- CrVMoN3 (P3m1), on the lattice of CrVZrN3: SOGGA11 (remark: doubtful) net spin moment 0.22 Bohr magnetons per atom
- Pt4CoAl5 (P4/mmm), +3% shear strain between [001] and [100]: LDA (remark: doubtful: the run may have ended in a false, metastable or unconverged electronic or spin state) net spin moment 0.04 Bohr magnetons per atom